* HgS2O6F2 (P-3): r2SCAN+rVV10 formation enthalpy -1.42 eV atom⁻¹
* Nb15Rh (#221): r2SCAN imaginary part of the dielectric constant due to interband transitions at 0.5 eV 73, imaginary part of the dielectric constant due to interband transitions at 0.75 eV 42, imaginary part of the dielectric constant due to interband transitions at 1 eV 27, imaginary part of the dielectric constant due to interband transitions at 1.25 eV 31, imaginary part of the dielectric constant due to interband transitions at 1.5 eV 31, imaginary part of the dielectric constant due to interband transitions at 2 eV 26
* CuHfZrS4 (#74): r2SCAN maximum ρλ over the transport axes 23.3 ×10⁻¹⁶ Ω m²
* YbGa6 (#125): r2SCAN Yb 5d partial density of states at the Fermi level per eV per Yb atom 0.48, Yb 4f partial density of states at the Fermi level per eV per Yb atom 0.58, Ga 4s partial density of states at the Fermi level per eV per Ga atom 0.028, Ga 4p partial density of states at the Fermi level per eV per Ga atom 0.16
* Na3MoO4F (#62): HSE06 calculated direct band gap 6.23 eV, calculated E_g^SOC 6.21 eV
* Nb5W4Mn (P4/mmm): r2SCAN formation enthalpy 0.00 eV atom⁻¹
* K3Tl3PtO8 (#166): r2SCAN K 3p electron count per atom (filled states) 5.9, occupied K 3p band centre relative to the VBM -12.65 eV, Tl 6s electron count per atom (filled states) 0.9, occupied Tl 6s band centre relative to the VBM -5.31 eV, Tl 6p electron count per atom (filled states) 0.7, occupied Tl 6p band centre relative to the VBM -3.19 eV
* TlAgBiBr5 (#15): r2SCAN+rVV10 average Bader charge of Tl 0.71 e, average Bader charge of Ag 0.50 e, average Bader charge of Bi 1.53 e, average Bader charge of Br -0.55 e
* Pd7InBi2 (#139): r2SCAN N(E_F) including spin-orbit coupling 0.28 per eV per atom
* CoRuO4 (P21/c): r2SCAN Weiss temperature -963 K
* La2Nd2O4Se3 (#38): r2SCAN shifted to the HSE06 gap refractive index in the long-wavelength limit 2.63, ε_∞ 6.93, refractive index n (λ = 589 nm) 3.23, static electronic birefringence 1.011, birefringence Δn at 589 nm 2.191, photon energy hν at the 1 per micron onset of direct absorption 2.29 eV
* Ta5Mn4Pd (#123): r2SCAN formation enthalpy -0.11 eV atom⁻¹